First-principles data

r2SCAN predicts that ZnZrO3 [R-3c] has an average partial charge on zinc by Bader partitioning of 1.31 e, an average partial charge on zirconium by Bader partitioning of 2.71 e and an average partial charge on oxygen by Bader partitioning of -1.34 e.

r2SCAN+rVV10 predicts that Ba3GeS5 [Pnma] has an average partial charge on barium by Bader partitioning of 1.50 e, an average partial charge on germanium by Bader partitioning of 1.42 e and an average partial charge on sulfur by Bader partitioning of -1.18 e.

r2SCAN predicts that Y2Ni3IrP4 [P-4m2] has an average partial charge on yttrium by Bader partitioning of 1.77 e, an average partial charge on nickel by Bader partitioning of -0.10 e, an average partial charge on iridium by Bader partitioning of -0.76 e and an average partial charge on phosphorus by Bader partitioning of -0.63 e.

r2SCAN predicts that Sr2NiPt2 [Immm] has an average partial charge on strontium by Bader partitioning of 1.33 e, an average partial charge on nickel by Bader partitioning of -0.25 e and an average partial charge on platinum by Bader partitioning of -1.21 e.

r2SCAN+rVV10 gives NiCr<sub>2</sub>Te<sub>6</sub> [P-31m] an average partial charge on nickel by Bader partitioning of 0.14 e, an average partial charge on chromium by Bader partitioning of 0.92 e and an average partial charge on tellurium by Bader partitioning of -0.33 e.

r2SCAN gives Rb<sub>3</sub>Bi(PO<sub>4</sub>)<sub>2</sub> [P-3m1] an average partial charge on rubidium by Bader partitioning of 0.88 e, an average partial charge on bismuth by Bader partitioning of 2.17 e, an average partial charge on phosphorus by Bader partitioning of 3.85 e and an average partial charge on oxygen by Bader partitioning of -1.56 e.

r2SCAN predicts that Ti<sub>3</sub>Ta<sub>2</sub>Ge<sub>3</sub> [P6<sub>3</sub>/mcm] has an average partial charge on titanium by Bader partitioning of 1.21 e, an average partial charge on tantalum by Bader partitioning of 0.62 e and an average partial charge on germanium by Bader partitioning of -1.62 e.

r2SCAN gives Zr2V4Sn3C3 [C2/c] an average partial charge on zirconium by Bader partitioning of 1.67 e, an average partial charge on vanadium by Bader partitioning of 1.20 e, an average partial charge on tin by Bader partitioning of -0.75 e and an average partial charge on carbon by Bader partitioning of -1.96 e.